Simulation summary

compound & symmetry & system & functional & remark & total energy with respect to the I4/m structure [meV atom⁻¹] \\
\hline
cubic double perovskite WCdSr₂O₆ & Fm3̄m, no. 225 & - & DFT-r2SCAN & - & 52.19 \\
CdI2-type nickel(IV) oxide & - & - & r2SCAN+rVV10 & doubtful: it includes the strain energy of another functional's geometry & -45.35 \\
niobium(V) chloride & Cmcm, no. 63 & - & r2SCAN+D3(BJ)-ATM & - & 373.8 \\
cubic perovskite lead titanium oxide & - & started as Pmmm & DFT-PBE & - & 39.20 \\
cubic lead zirconium oxide & - & - & DFT-PBEsol & - & -9.31 \\